First-principles data

Task: estimate the HSE06@PBE result for MgZn5Se3Te3 (P3m1).
Answer: calculated widest gap near the Fermi level 1.477 eV and calculated gap between filled and empty levels 1.477 eV

As measured, Mg0.5Zn0.5O (alloy) has a band gap of 4.5 eV (film, metastable solid solution).
Q: What does HSE06@PBE give for ordered Mg0.5Zn0.5O (P-4m2)?
A: The calculated widest gap near the Fermi level is 3.607 eV and the calculated gap between filled and empty levels is 3.607 eV.

Experiment gives GeBi2Te4 (R-3m) a band gap of 0.2 eV (0 K).
Task: estimate the HSE06@PBE result for GeBi2Te4 (R-3m).
Answer: calculated widest gap near the Fermi level 0.852 eV and calculated gap between filled and empty levels 0.852 eV

Task: estimate the HSE06@PBE result for Mg3ZnO4 (Pmm2) (under +0.75% of biaxial strain in the (010) plane ({0001} on the underlying hexagonal axes)).
Answer: calculated widest gap near the Fermi level 3.583 eV and calculated gap between filled and empty levels 3.583 eV

Q: What does PBE give for Mg substituting for Li in LiBC (P63/mmc) (1 in 18)?
A: The calculated widest gap near the Fermi level is 0.819 eV and the calculated gap between filled and empty levels is 0.000 eV.

Q: What does PBEsol give for a neutral vacant oxygen site (site 6 of 6) in ordered Hf0.25Zr0.75O2 (Amm2) (supercell of 24 atoms)?
A: The calculated widest gap near the Fermi level is 2.838 eV and the calculated gap between filled and empty levels is 0.983 eV.

Q: What does PBEsol0 give for a neutral vacant oxygen site (site 1 of 4) in Mg4CdCuO6 (P2/m) (supercell of 24 atoms) (remark: doubtful: the moment doesn't fit the electron count, so bands are partly filled on this k-mesh)?
A: The calculated widest gap near the Fermi level is 1.847 eV, the calculated gap between filled and empty levels is 0.000 eV, the net spin moment of the cell is 1.494 μB and the largest spin moment on one atom is 0.699 μB.

Task: estimate the PBE result for a substitutional bismuth impurity at the sulfur site (site 1 of 4) in ordered W0.25Mo0.75S2 (P-6m2) (1 out of 24).
Answer: calculated widest gap near the Fermi level 0.296 eV and calculated gap between filled and empty levels 0.000 eV